Q: What does HSE06@PBE give for 4H-zinc(II) sulfide (P6_3mc) (-1.6% biaxial strain in the (0001) plane)?
A: The theoretical band gap is 3.5 eV.
Measurements on unstrained ZnS (4H, P63mc) find a band gap of 3.85 eV.

Task: estimate the rev-vdW-DF2 result for CdPbAsCl (P3m1) (at 4.5 GPa).
Answer: (V − V0)/V0 -11.92 %